Calculated properties

Li3Sb [Fm-3m] was studied in DFT-PBEsol, where its harmonic mean of the directional hole effective masses equals 0.285 m0. Within DFT-PBE, RuWO5 [Amm2] is found to have a density of electronic states g(E) within roughly 0.2 eV on either side of the Fermi level of 0.255 states/eV per atom. Within DFT-PBEsol, Ba3HfTi2O9 [P4/mmm] (at 6 GPa) (remark: doubtful) is found to have a harmonic mean of the directional hole effective masses of 1.115 m0. AlLiS₂ [P3m1] (+3% equibiaxial strain in (0001), other strain components zero) was studied in DFT-PBEsol (remark: without LO-TO splitting), where its highest phonon wavenumber at q = 0 (without LO–TO splitting) equals 544 cm-1. ordered W₀.₅Mo₀.₅O₃ [Pmm2] ((010) plane strained biaxially by +2%) was studied in DFT-PBEsol, where its a-axis lattice constant equals 3.845 angstrom, its b-axis lattice constant equals 7.445 angstrom, its lattice parameter c equals 4.023 angstrom, its theoretical density equals 5.418 g/cm3, its average distance from each atom to its closest neighbor equals 1.824 angstrom and its distance from molybdenum to the closest atom in its first coordination shell equals 1.715 angstrom. Within WC, Ni₂PdPt [I4/mmm] is found to have a density of electronic states g(E) within roughly 0.2 eV on either side of the Fermi level of 1.533 states/eV per atom, an average Fermi velocity of 2.596 10⁵ m/s, a near-EF spin polarization of -64.00 % and a highest spin magnetic moment among all atomic sites of 0.780 μB. Within rev-vdW-DF2, Mo₃VTe₂S₆ [Pm] is found to have a calculated VBM–CBM gap of 0.00 eV. Within DFT-PBEsol, Co₃Cu₃W₂ [Amm2] is found to have a formation energy per atom of 0.19 eV per atom.